Simulation summary

Calculations on Mg2SeS (space group P4/mmm) with HSE06 yield a calculated energy band gap of 3.10 eV.

With PBEsol, we obtain for Pd$_{3}$LaSi (space group P4mm) a shear elastic modulus of 43 GPa and a Young's modulus (Y) of 117 GPa.

Calculations on Au$_{5}$Ca$_{6}$Sb (space group Immm) with r2SCAN yield a formation energy per atom of -0.87 eV/atom.

Calculations on Ir$_{2}$TaZrGeSb (001) (space group P$\bar{4}$m2) with r2SCAN (remark: may be polar) yield a γ$_{surf}$ of 2.07 J m-2.

With r2SCAN, we obtain for AlNi$_{2}$Si (110) (space group Fm$\bar{3}$m) (no spin) an electron work function of 4.81 eV.

With r2SCAN, we obtain for Y$_{12}$Tb$_{3}$CaN$_{16}$ (space group R3m) (remark: 4f levels left out) a calculated energy band gap of 0.00 eV.

Calculations on gallium arsenate (space group Cmcm) with r2SCAN+rVV10, averaged at 300 K yield a direction-averaged hole mass of 1.94 m_0.

Calculations on K2SnSe2S (space group C2/m) with r2SCAN+rVV10 yield a depth of the in-gap state of the self-trapped hole of 1.70 eV and an E$_{ST}$ (hole) of 0.55 eV.

With r2SCAN, we obtain for Pt$_{15}$OsCo$_{16}$ (111) (space group P4/mmm) a γ$_{surf}$ of 1.83 J m-2.

With HSE06, we obtain for NH$_{4}$C$_{4}$H$_{4}$(CH$_{2}$O$_{2}$N) (space group P$\bar{1}$) a calculated energy band gap of 4.68 eV.

With r2SCAN, we obtain for Ir$_{15}$Os$_{4}$Mo$_{5}$ (space group P$\bar{6}$m2) a magnetic moment of 0.00 μB/atom.

Calculations on Ni$_{4}$CaO$_{8}$ (01$\bar{1}$5) (space group R$\bar{3}$m) with r2SCAN+U+rVV10 (remark: may be polar) yield a γ$_{surf}$ of 1.09 J m-2.

Calculations on Ru$_{2}$KP$_{2}$ (space group I4/mmm) with r2SCAN yield a volume of 20.2 Å3/atom.

With r2SCAN, we obtain for Re$_{2}$Ta$_{2}$Cu$_{2}$O$_{11}$Te$_{2}$ (space group I4/mmm) a ρ$_{calc}$ of 6.86 g cm⁻³, a cohesion energy of 5.65 eV/atom and a DOS at E$_{F}$ of 0.247 per eV per atom.

Calculations on Ni3PdAu2 (space group C2/m) with r2SCAN yield a ρ$_{calc}$ of 13.50 g cm⁻³, a ΔE vs. competing phases of 161 meV/atom, a cohesion energy of 4.04 eV/atom and a DOS at E$_{F}$ of 0.73 per eV per atom.

With r2SCAN, we obtain for PtGaSi (space group P4/nmm) a ρ$_{calc}$ of 9.75 g cm⁻³, a ΔE vs. competing phases of -5 meV/atom, a cohesion energy of 4.97 eV/atom and a DOS at E$_{F}$ of 0.33 per eV per atom.

Calculations on Sn$_{8}$MnCs$_{8}$I$_{7}$O$_{48}$ (space group P312) with r2SCANh yield a calculated band gap with SOC of 1.58 eV, a ρ$_{calc}$ of 4.71 g cm⁻³ and a ΔE vs. competing phases of 103 meV/atom.

Calculations on Ti$_{3}$HfSi$_{4}$O$_{16}$ (space group P$\bar{4}$m2) with r2SCAN yield a volume of 10.0 Å3/atom.

With r2SCAN, we obtain for Ga$_{4}$Co$_{8}$Sc$_{18}$GeSi (space group P4/mmm) a K$_{0}$ of 84 GPa.

With RPBE, we obtain for the (01-12) surface of Nd4O5Se (space group P-3m1) (remark: on (01−12), C next to Nd, H to O) a RPBE energy of CH$_{4}$ fragments coadsorbed on neighboring sites of 0.73 eV.

Calculations on Ti$_{11}$NiO$_{24}$ (space group Immm) with r2SCAN+U yield a magnetic moment of 0.00 μB/atom.

Calculations on Au$_{6}$CuCa$_{3}$Ge$_{4}$ (010) (space group Imm2) with r2SCAN yield an electron work function of 3.53 eV.

Calculations on LiBC (space group P63/mmc) with r2SCAN yield a ρ$_{calc}$ of 2.17 g cm⁻³, a ΔE vs. competing phases of -86 meV/atom and a cohesion energy of 5.57 eV/atom.

Calculations on Sn$_{4}$CdIr$_{3}$ (space group Pmn2$_{1}$) with LDA yield a shear elastic modulus of 47 GPa and a Young's modulus (Y) of 127 GPa.

With r2SCAN, we obtain for Ga$_{2}$Ni$_{3}$Ge (space group P$\bar{3}$m1) a K$_{0}$ of 169 GPa.

Calculations on In$_{2}$Zr$_{6}$Mg$_{2}$Na$_{2}$N$_{3}$ (space group P$\bar{3}$m1) with r2SCAN yield a volume of 19.9 Å3/atom.

With r2SCAN+rVV10, we obtain for CdCa$_{3}$O$_{4}$ (space group P$\bar{3}$m1) a shear elastic modulus of 74 GPa and a Young's modulus (Y) of 187 GPa.

Calculations on CdSe$_{3}$I$_{2}$ (space group P$\bar{3}$) with r2SCAN yield a ρ$_{calc}$ of 4.57 g cm⁻³, a ΔE vs. competing phases of 32 meV/atom and a cohesion energy of 2.19 eV/atom.

With HSE06, we obtain for Y$_{6}$BaK$_{4}$S$_{12}$ (space group C2/m) a calculated band gap with SOC of 3.20 eV.

With PET-MAD, on structures that it relaxed and DFT didn't, we obtain for Co$_{4}$Ge$_{3}$As (011) (space group Pm) (remark: on the GeAs side of (011), next to Co) a H$_{2}$ dissociation barrier from the adsorbed state, with energies and relaxed structures from a machine-learned interatomic potential of 0.10 eV and a MLIP transition-state energy for H$_{2}$ dissociation on MLIP-relaxed structures of -0.17 eV.

With r2SCAN+rVV10, we obtain for PbLi$_{2}$TeO$_{6}$ (space group R3) a formation energy per atom of -1.49 eV/atom.

With r2SCAN, we obtain for perovskite potassium magnesium fluoride (space group Pm$\bar{3}$m) a magnetic moment of 0.00 μB/atom.